Simulation summary

formula & symmetry & functional & computed band gap [eV] \\
\hline
trigonal In3NPAs & #156 & DFT-HSE06 & 0.00 \\